iron copper sulfide (FeCu4S4) (I-42m), uniaxial [001] strain of +2% by HISS → electronic DOS in a window of about ±0.2 eV centered on the Fermi energy 0.262 states/eV per atom, spin polarisation in the vicinity of the Fermi level 89.80 %, highest spin magnetic moment among all atomic sites 3.699 Bohr magnetons, ΔE vs. the undeformed cell 1.277 meV/atom, stress along the uniaxial loading direction (positive for tension) 1.176 GPa
ordered AgIn0.5Ga0.5Se0.5Te1.5 (P1) by LAK (remark: doubtful: it includes the strain energy of another functional's geometry) → ΔEf -0.4 eV per atom
zinc-blende SrO by r2SCANh → computed energy band gap 3.6 eV [experimental value: SrO (Fm-3m): band gap 5.8 eV]
Sc-Ti-W compound ScTiW4 (F-43m) by HSE06 hybrid DFT (remark: doubtful: it includes the strain energy of another functional's geometry) → ΔEf 0.1 eV per atom
CaZnSn (P63mc) by r2SCAN meta-GGA → electronic DOS in a window of about ±0.2 eV centered on the Fermi energy 0.086 states/eV per atom
ordered Mg0.75Hg0.25O (Cmmm) by r2SCAN meta-GGA → ΔEf -2.2 eV per atom
Pd-Cd compound Pd5Cd (P4/mmm) by PET-OMat-S (machine-learned potential) (remark: without LO-TO splitting) → highest phonon wavenumber at q = 0 (without LO–TO splitting) 196 1/cm
Ca-Pd-Ag compound CaPdAg4 (F-43m), biaxially strained by -1% in the (111) plane by r2SCAN meta-GGA → volume 19 Å³ per atom
Sn3S4Se2 (C2/m), uniaxially strained by -4.5% along [010], zero transverse strain by HSE06+D3(BJ) → computed direct gap Eg,dir 1.843 eV, ΔE vs. the undeformed cell 21.90 meV/atom, stress along the uniaxial loading direction (positive for tension) -7.209 GPa
stannite-type CdCu2SiTe4 by PET-OMAD-S+D3(BJ) (machine-learned potential) → softest optical mode frequency at q = 0 (negative if unstable) 35.46 1/cm
Ga2AlPAs2 (I-4m2), uniaxial [100] strain of +1% by GFN1-xTB (tight binding) → volume 23 Å³ per atom
Ti-Au compound TiAu4 (I4/m), biaxially strained by +0.8% in the (110) plane by r2SCAN meta-GGA → ΔE vs. the undeformed cell 1.217 meV/atom, mean in-plane stress σ∥ (positive = tensile) 1.392 GPa